DFT results

V5Si (vanadium silicide) [Cmmm], (100) surface, thickness t = 6.1 Å
functional: DFT (r2SCAN)
surface energy: 2.7 J/m2

Mo2IrNiGe2 (molybdenum iridium nickel germanide) [P-4m2], (001) surface, thickness t = 12.6 Å
functional: r2SCAN+rVV10
work function: 4.2 eV

ordered Cu2HgSiS2Te0.5Se1.5 [P1]
functional: DFT (r2SCAN)
volume: 21 Å³/atom

FrRb3Se2 [P-4m2], neutral Fr vacancy, 24-atom cell
functional: DFT (r2SCAN)
mean outward shift of the defect site's first shell of neighbours: 0.074 Å
largest shift of a host atom: 0.291 Å

intermetallic Zr4MoIn3 [P4/mmm]
functional: r2SCAN+D3(BJ)
density of states within about 0.4 eV of the Fermi level: 0.601 states/eV per atom

CrAl7 [Fm-3m], neutral Cr-on-Al antisite (next to 12 Al), 32-atom cell
functional: PBEsol+DMFT
largest lasting moment of a d shell in the paramagnet: 3.174 μB
largest instantaneous moment of a d shell: 3.481 μB

Ag3SF2(010) slab [Immm], thickness t = 7.3 Å
functional: hybrid DFT (HSE06)
remark: doubtful: it includes the strain energy of another functional's geometry
surface energy: 0.2 J/m2

SbSe2, neutral Se vacancy in a sheet, 48-atom supercell
functional: MS0
work function: 5.3 eV

Ca2SnS4 [Pbam], (100) surface, 14.1 Å film
functional: hybrid DFT (HSE06)
mean distance to the nearest neighbour: 2.603 Å
distance between the film's outermost nuclei: 13.75 Å
shortest distance between two atoms: 2.421 Å

Al5N4As [Cm], substitutional C impurity at the N site (site 1 of 2), 1 of 12 replaced
functional: DFT (r2SCAN)
density of states within about 0.4 eV of the Fermi level: 0.036 states/eV per atom

ZnInNO(100) slab [Pca2_1], thickness t = 5.9 Å
functional: DFT (PBEsol)
ionization energy: 5.2 eV

Ba2Mg4Sn3Sb (barium magnesium tin antimonide) [P-4m2], neutral Ar in an interstitial position, 30-atom cell, chemical potentials of the pure elements
functional: BEEF-vdW
remark: doubtful: it includes the strain energy of another functional's geometry
formation energy: 3.9 eV

ordered In0.5Ga0.5P0.25Sb0.75(11-20) slab [R-3m], thickness t = 7.9 Å
functional: DFT (PBEsol)
work function: 4.6 eV

Cs2NaErF6 (cesium sodium erbium fluoride) [I4/mmm], substitutional K impurity at the Cs site, 1 of 6 replaced
functional: DFT (PBEsol)
remark: not the ground state; doubtful: the cells may be in different spin or electronic states, so their differences needn't come from the stated change
substitution energy: -0.2 eV

intermetallic AuCu4 [Immm]
functional: PET-OMat-S (machine-learned potential)
formation energy: 0.0 eV/atom

Sn2InSbTe5 [Cmc2_1]
functional: r2SCAN-L
hole mass (harmonic mean over directions): 0.374 m_e